At the LDA level, beta-Cu3Sb shows a mean density of states in a window of roughly ±0.2 eV centred on EF of 0.317 states/eV per atom and a mean Fermi velocity ⟨vF⟩ of 6.622 10⁵ m/s.